Calculated properties

HfPtS4 (P2/m, no. 10) by PBE+D3(BJ) => formation enthalpy -1.0 eV per atom
NaLiTa2O6 (R3) by MACE-MPA-0 (machine-learned potential) => Hill-averaged shear modulus GH 70.63 GPa, modulus of elasticity (Hill average) 172.6 GPa, second-order elastic constant C11 200.5 GPa, second-order elastic constant C12 40.97 GPa, second-order elastic constant C13 60.69 GPa, second-order elastic constant C33 206.3 GPa
hexagonal ReB2 by rSCAN => near-Fermi-level density of states (DOS, window half-width ≈ 0.2 eV) 0.200 states/eV per atom
InGaNAs (P3m1, no. 156), +1.6% biaxial strain in the (0001) plane by PBEsol (remark: doubtful) => total energy per atom referenced to zero strain 2.582 meV/atom
MgGeN2 (P3m1, no. 156), -1% biaxial strain in the (0001) plane by MACE-MPA-0 (machine-learned potential) => total energy per atom referenced to zero strain 2.186 meV/atom, avg. in-plane stress (+ = tension) -2.848 GPa
NbWTe4 (P-6m2, no. 187), +1% uniaxial strain along [1-100] by PBE => near-Fermi-level density of states (DOS, window half-width ≈ 0.2 eV) 0.557 states/eV per atom
Pt2NiCu9 (P4/mmm, no. 123) by PW91 => atomic volume 12 Å^3/atom
Ba3Ti2PbO9 (Amm2, no. 38), at 16 GPa by PBE => CBM effective mass 0.50 m_e